Simulation summary

| Formula | Symmetry | System | Functional | Optical absorption threshold at 10 per micron [eV] | Reflectance at 589 nm [%] | Refractive index at 589 nm | Imaginary part of the refractive index at 589 nm | Refractive index at 193 nm | Imaginary part of the refractive index at 193 nm |
|---|---|---|---|---|---|---|---|---|---|
| O8 Pb6 Si1 | #216 | fixed Sn₆SiO₈ cell | DFT-HSE06 | 3.976 | 14.52 | 2.231 | 0.000 | 1.769 | 1.476 |